Calculated properties

Calculations on tetragonal TaTiC2 (P4/mmm) with PET-OMAD-S (machine-learned potential) yield a compression modulus of 271 GPa.